| Crystal | Space group | Method | Result | measured |
|---|---|---|---|---|
| TlSbF6 (thallium(I) hexafluoroantimonate) | No. 166 | r2SCAN+rVV10 | mean atomic volume 16.0 Å³/atom | - |
| Ga3Au2Li3 | No. 115 | PBEsol | ρ 8.72 g/cc; density of states at the Fermi energy 0.25 per eV per atom | - |
| K2WSe4 | Pnma | r2SCAN+rVV10 | magnetic moment 0.00 μ_B/atom | - |
| WTlB3O8 | No. 1 | PBEsol | calculated lowest direct bandgap 2.81 eV | - |
| sphalerite-type cadmium(II) selenide | - | r2SCAN+rVV10 | ρ 5.60 g/cc; formation energy with respect to competing phases -376 meV atom⁻¹; E_coh per atom 2.74 eV atom⁻¹ | density 5.674 g/cm³ (sphalerite); CdSe (P63mc): cohesive energy 484 kJ/mol, or 2.51 eV per atom (heats of formation) |
| Tl2Pd2Sr | No. 139 | r2SCAN | flat-surface absorptance averaged over the solar spectrum 35 %; plasmonic quality factor −ε1/ε2 at 633 nm 0.78; optical reflectance for 633 nm light 66 %; daylight transmittance at a film thickness of 10 nm 44 % | - |
| CdNa2Te2 | No. 72 | r2SCAN+rVV10 | calculated Kane energy EP of the lowest direct interband transition 3.12 eV | - |
| Ga2SrGe2 | No. 164 | r2SCAN | formation energy per atom -0.39 eV atom⁻¹ | - |